Q: What does B3LYP-D4/C-PCM with no outer waters give for aqueous [Ga(C2H8N2)3]³⁺ (octahedral, singlet, ligand bound by 6 amine N; ligand, in any protonation state: ethylenediamine)?
A: The harmonic frequency of the highest-energy normal mode is 3533 cm⁻¹.

Task: estimate the B3LYP-D4/C-PCM with no outer waters result for [Co(C₂H₈N₂)₂(H₂O)₂]³⁺ in aqueous solution (octahedral, singlet, ligand bound by 4 amine N; ligand, in any protonation state: ethylenediamine).
Answer: harmonic frequency of the highest-energy normal mode 3788 cm⁻¹

Q: What does B3LYP-D4/C-PCM with no outer waters give for aqueous-phase [Ca(C₃H₃O₄)(H₂O)₆]+ (dodecahedral, singlet, ligand bound by 2 carboxyl O, protonated at carboxyl O; ligand, in any protonation state: malonate)?
A: The harmonic frequency of the highest-energy normal mode is 3851 cm⁻¹.

Q: What does B3LYP-D4/C-PCM with no outer waters give for Hf(C₉H₆NO)(OH)(H₂O)₅²⁺ (aq) (dodecahedral, singlet, ligand bound by 1 phenolic O and 1 ring N; ligand, in any protonation state: 8-hydroxyquinolinate)?
A: The harmonic frequency of the highest-energy normal mode is 3834 cm⁻¹.

Q: What does B3LYP-D4/C-PCM with no outer waters give for aqueous [Y(C2O4)(OH)(H2O)5] (dodecahedral, singlet, ligand bound by 2 carboxyl O; ligand, in any protonation state: oxalate)?
A: The harmonic frequency of the highest-energy normal mode is 3840 cm⁻¹.

Task: estimate the B3LYP-D4/C-PCM with no outer waters result for the [Au(C₃H₂O₄)(OH)]²⁻ anion in water (linear, singlet, ligand bound by 1 carboxyl O; ligand, in any protonation state: malonate).
Answer: harmonic frequency of the highest-energy normal mode 3783 cm⁻¹

Q: What does B3LYP-D4/C-PCM with no outer waters give for the [WO₂(C₆H₅O₃)(OH)₂]⁻ anion in water (distorted octahedral, singlet, ligand bound by 1 carbonyl O and 1 phenolic O; ligand, in any protonation state: maltolate)?
A: The harmonic frequency of the highest-energy normal mode is 3805 cm⁻¹.

Task: estimate the B3LYP-D4/C-PCM with no outer waters result for aqueous-phase [Sr(NH₂OH)(OH)(H₂O)₆]+ (dodecahedral, singlet, ligand bound by 1 amine N, protonated at O on N; ligand, in any protonation state: hydroxylamine).
Answer: harmonic frequency of the highest-energy normal mode 3854 cm⁻¹